DFT results

Formula & Symmetry & System & Theory & Result \\
\hline
HgCd2S3 & Imm2 & - & r2SCAN & bulk modulus 60 GPa \\
SrGeTeO$_{6}$ & P312, #149 & - & r2SCAN & lattice thermal conductivity in its best direction at 300 K by the Boltzmann equation in r2SCAN 12.37 W/(m K) \\
cubic CaSiO3 perovskite & Pm-3m & - & r²SCAN0 & magnetic moment 0.0 μB per atom \\
NaRh$_{6}$Sb$_{4}$ & P-6m2, #187 & - & r²SCAN+rVV10 & formation energy -0.5 eV per atom \\
Ca5Si2Bi & I4/mcm & - & r2SCAN & volume 28 Å³ per atom \\
Sr$_{2}$Au$_{5}$Zn$_{5}$ & Cmmm, #65 & (130) slab & r2SCAN & surface energy 0.9 J/m² \\
Ni$_{2}$V$_{4}$O$_{9}$ & Cc, #9 & - & r²SCAN+U, with HSE06's ε∞ & static dielectric constant 26 \\
Ba$_{2}$SrSeO$_{6}$ & Fm-3m, #225 & - & r2SCAN & bulk modulus 116 GPa \\
Y6AlSi2 & Immm & - & r2SCAN & density 4.36 g/cm³; energy above competing phases 6 meV/atom; cohesive energy 4.75 eV/atom; states at Fermi level 0.61 per eV per atom \\
Ca$_{2}$Pd$_{6}$As$_{2}$P$_{3}$ & I4/mmm, #139 & - & phonons alone in r²SCAN, at 300 K & mean free path of electrons at 300 K in r2SCAN, with any correction for spin-orbit coupling 4.4 nm; phonon-limited resistivity at 300 K 37.33 μΩ cm \\
CuV$_{2}$O$_{6}$ & P-1, #2 & - & Meep, on r²SCAN+U with the gap of HSE06 & wire-grid extinction ratio at 193 nm 42.8 dB; wire-grid transmittance at 193 nm 27 % \\
SrBiMn$_{2}$O$_{6}$ & I4mm, #107 & - & r2SCAN & volume 12 Å³ per atom \\
Ca$_{4}$SbBr$_{5}$ & Cmmm, #65 & - & r²SCAN+rVV10 & formation energy -2.0 eV per atom \\
KSi$_{3}$As$_{3}$ & Pbam, #55 & - & r2SCAN & density 3.23 g/cm³; energy above competing phases -53 meV/atom; cohesive energy 3.69 eV/atom \\
Ti$_{2}$VO$_{5}$ & C2/c, #15 & gap: HSE06, wavelength: 193, period: 100, width: 30, height: 200 & r²SCAN+U with the gap of HSE06, with independent particles & film's refractive index n at 193 nm 2.19; film's extinction coefficient k at 193 nm 1.17 \\
Ni7Al & Fm-3m & - & Meep, on r²SCAN & wire-grid extinction ratio at 193 nm 15.9 dB; wire-grid transmittance at 193 nm 28 % \\